Computed values

Compound & Space group & Case & Functional & Remark & Result \\
\hline
hexagonal Ni$_{3}$RuFeCa & P6/mmm & 2/2 superlattice & r2SCAN & - & density of states within about 0.4 eV of the Fermi level 0.716 states/eV per atom; spin polarisation near the Fermi level -34.38 %; largest spin moment on one atom 3.027 μB \\
trigonal Sn$_{2}$Ti$_{4}$CP & P$\bar{3}$m1 & 1/1 superlattice & PET-OMat-S (machine-learned potential) & - & elastic Debye temperature 443.6 K \\
FePtAuCu & I-4m2 & - & PBEsol & - & density of states within about 0.4 eV of the Fermi level 0.804 states/eV per atom; spin polarisation near the Fermi level -69.83 %; largest spin moment on one atom 3.067 μB \\
HfSSe & - & sheet, parallel bilayer, Se-on-S stacking & r²SCAN+D3(BJ) & doubtful & ionization energy 6.01 eV \\
In8TeSeS2 & Pmm2 & 2 + 2 superlattice & PBEsol & - & volume 25.9 Å³ per atom \\
tetragonal NiIr$_{3}$La$_{2}$As$_{4}$ & P$\bar{4}$m2 & - & r2SCAN & - & density 10.86 g/cm³; mean distance to the nearest neighbour 2.637 Å; lattice constant a 4.358 Å; lattice constant c 9.758 Å; mean distance from As to its 4 nearest neighbours 2.483 Å \\
tetragonal Ga$_{3}$BaSi & I4mm & - & r²SCAN+D3(BJ) & - & density of states within about 0.4 eV of the Fermi level 0.229 states/eV per atom \\
LaYScGaC & Pmmm & 1 + 1 superlattice & PET-OMAD-S (machine-learned potential) & - & volume 22.3 Å³ per atom \\
orthorhombic SnNi$_{3}$ & Pmmn & - & PBEsol & - & density of states within about 0.4 eV of the Fermi level 0.867 states/eV per atom \\
tetragonal ordered MnAl$_{0.5}$Ga$_{0.5}$ & P4/mmm & - & PBEsol+DMFT & - & largest lasting moment of a d shell in the paramagnet 2.377 μB; largest instantaneous moment of a d shell 2.845 μB \\
monoclinic RuMnAs$_{2}$P$_{2}$ & P2 & 2/2 superlattice & PBEsol & - & density of states within about 0.4 eV of the Fermi level 0.395 states/eV per atom; spin polarisation near the Fermi level -48.27 %; largest spin moment on one atom 1.208 μB \\
TaZrInAl & P4mm & - & HSE06 & - & density of states within about 0.4 eV of the Fermi level 0.400 states/eV per atom \\